At the RPBE ΔSCF on r2SCAN+rVV10 geometries level, a surface Co atom (bonded to H and 9 Co, and to Ge of the adsorbate; 0.1 Å above the adsorbate-free surface's top heavy atom; one of 2 alike) beside the adsorbed product of the step GeH4 → GeH3* + H* on bare Co(0001) surface (coverage 1.19 per nm²) (remark: its lab check passed, but had no case like this; the product may have lower forms; about the mean of a spin-split line) shows a core-level Co 2p3/2 binding-energy shift (relative to the substrate's own line) of -0.01 eV.